First-principles data

- Pt1 Rh1, (10-11)-oriented film, about 9 Å thick ({533} on the underlying cubic axes), with Co for the outermost Pt: GGA-PBEsol density of states within about 0.2 eV of the Fermi level 1.680 states/eV per atom, spin polarisation near the Fermi level -0.84 %, largest spin moment on one atom 2.006 μB
- tetragonal Cu4 Zn5 (I4/mmm): BLYP density of states within about 0.2 eV of the Fermi level 0.211 states/eV per atom
- Mn2ZnO6 (P-31m), (10-11) surface, 11.9 Å film: r²SCAN density of states within about 0.2 eV of the Fermi level 0.282 states/eV per atom, spin polarisation near the Fermi level 100 %, largest spin moment on one atom 2.430 μB
- tetragonal Pt1 Si2 Zr2 (P4/mbm), (100)-oriented surface, 9.5 Å film: GGA-PBEsol density of states within about 0.2 eV of the Fermi level 0.552 states/eV per atom
- monoclinic S1 Sc6 Se5 (C2/m), (010)-oriented surface, 11.4 Å film: DFT-LDA density of states within about 0.2 eV of the Fermi level 0.368 states/eV per atom
- Au2 In1 Ni1, (100)-oriented film, about 8 Å thick ({110} on the underlying tetragonal axes), with Al for the outermost In: HSE (remark: doubtful) density of states within about 0.2 eV of the Fermi level 0.261 states/eV per atom
- rhombohedral P1 Sc2 Te2 (R-3m), atomically thin sheet, 1 layer: rVV10 density of states within about 0.2 eV of the Fermi level 0.526 states/eV per atom
- hexagonal B1 P2 Ti6 (P-62m), (10-10)-oriented surface, 16.9 Å film: r²SCAN density of states within about 0.2 eV of the Fermi level 0.756 states/eV per atom
- tetragonal Ga1 Pt4 Sc5 (P4/mmm), (110)-oriented surface, 9.3 Å film: r²SCAN density of states within about 0.2 eV of the Fermi level 0.436 states/eV per atom
- trigonal Hf1 S1 Te1 (P3m1), atomically thin sheet, 1 layer: DFT-LDA density of states within about 0.2 eV of the Fermi level 0.210 states/eV per atom
- monoclinic La1 Ru1 Si2 (P21/m), (010)-oriented surface, 6.1 Å film: HISS+SOC density of states within about 0.2 eV of the Fermi level 0.259 states/eV per atom
- tetragonal Ca1 N1 Rh1 (P4/mmm), (110)-oriented surface, 5.0 Å film: GGA-PBEsol density of states within about 0.2 eV of the Fermi level 0.383 states/eV per atom
- tetragonal Cr4 Ru1 (I4/m), (100)-oriented surface, 9.6 Å film: HSE density of states within about 0.2 eV of the Fermi level 0.651 states/eV per atom
- orthorhombic Ge2 Pd1 Pt5 Si1 (Amm2), (010)-oriented surface, 11.4 Å film: r²SCAN density of states within about 0.2 eV of the Fermi level 0.325 states/eV per atom
- monoclinic Hf1 Sb1 Se4 (C2/m), atomically thin sheet, 4 layers: rVV10 density of states within about 0.2 eV of the Fermi level 0.465 states/eV per atom
- rhombohedral Ag1 Co2 Cu1 (R3m), (11-20)-oriented surface, 6.5 Å film: HSE12s density of states within about 0.2 eV of the Fermi level 0.228 states/eV per atom, spin polarisation near the Fermi level 12.15 %, largest spin moment on one atom 2.417 μB
- orthorhombic Ge1 Sc3 Te2 (Fddd), (001)-oriented surface, 12.0 Å film: DFT-LDA density of states within about 0.2 eV of the Fermi level 0.647 states/eV per atom
- Hf1 Nb1 Sn1 Ti1, (110)-oriented film, about 12 Å thick: HSE12+SOC density of states within about 0.2 eV of the Fermi level 0.549 states/eV per atom
- Sc4CoPd2Zn (R-3m): AM05 density of states within about 0.2 eV of the Fermi level 0.632 states/eV per atom
- Ni3 P1, (001)-oriented film, about 10 Å thick: TM density of states within about 0.2 eV of the Fermi level 0.611 states/eV per atom
- alpha-Sr2VO4, (100)-oriented surface, 5.7 Å film: r2SCAN+rVV10 density of states within about 0.2 eV of the Fermi level 0.111 states/eV per atom, spin polarisation near the Fermi level 99.43 %, largest spin moment on one atom 1.277 μB
- LaCrAs2 (R-3m), (11-20) surface, 6.0 Å film: HSEsol density of states within about 0.2 eV of the Fermi level 0.252 states/eV per atom, spin polarisation near the Fermi level 39.81 %, largest spin moment on one atom 3.634 μB
- trigonal Bi2 P1 Y3 (P-3m1), (10-10)-oriented surface, 14.6 Å film: r²SCAN density of states within about 0.2 eV of the Fermi level 0.356 states/eV per atom
- hexagonal Bi2 In6 Ni1 (P-62m), (10-10)-oriented surface, 6.9 Å film: N12 (remark: doubtful) density of states within about 0.2 eV of the Fermi level 0.474 states/eV per atom